Σ17 [1-10](334) symmetric tilt grain boundary in CsCl-type IrAl by r²SCAN (remark: not checked against measurements) -> interfacial work of separation 3.48 J/m2